First-principles data

ωB97M-V//ωB97X-D3(BJ) run on gas-phase dissociative ionization e⁻ + H2 → H⁺ + H + 2 e⁻, parent molecule: hydrogen finished: thermochemical onset at 0 K = 17.86 eV
ωB97M-V//ωB97X-D3(BJ) run on gas-phase dissociative electron attachment e⁻ + Ta(NtBu)(NEtMe) → Ta(NtBu)⁻ + NEtMe (remark: not checked against measurements) finished: thermochemical onset at 0 K = 3.25 eV
B2GP-PLYP-D3(BJ)//ωB97X-D3(BJ) run on the gas-phase dissociative ionization e⁻ + (CH2SiH3)2 → SiH3CHCH2SiH3 + H⁺ + 2 e⁻, parent molecule: 1,4-disilabutane (remark: not checked against measurements) finished: thermochemical onset at 0 K = 17.51 eV
r²SCAN-D4//ωB97X-D3(BJ) run on gas-phase dissociative ionization e⁻ + Ni(MeCp)F → NiF⁺ + MeCp + 2 e⁻ (remark: not checked against measurements) finished: thermochemical onset at 0 K = 12.99 eV
B2GP-PLYP-D3(BJ)//ωB97X-D3(BJ) run on dissociative ionization of gaseous Pt(OH)₂ to Pt(OH)⁺ + OH + 2e⁻ by electron impact (remark: not checked against measurements; a ground state's spin is unsure) finished: thermochemical onset at 0 K = 12.72 eV
CCSD(T)//ωB97X-D3(BJ) run on dissociative electron ionisation of an isolated ReO₂Cl molecule into ReOCl⁺, atomic oxygen and 2 outgoing electrons (remark: not checked against measurements; some of this molecule's thresholds have a large triples correction) finished: thermochemical onset at 0 K = 15.80 eV
PBE0-D3(BJ)//ωB97X-D3(BJ) run on MnCl(CO)₄⁻ formation through loss of neutral CO in DEA to gaseous MnCl(CO)₅ (remark: not checked against measurements) finished: thermochemical onset at 0 K = -1.21 eV
CCSD(T)//ωB97X-D3(BJ) run on the gas-phase dissociative ionization e⁻ + EtSH → CH3CH2S + H⁺ + 2 e⁻, parent molecule: ethanethiol (remark: not checked against measurements) finished: thermochemical onset at 0 K = 17.28 eV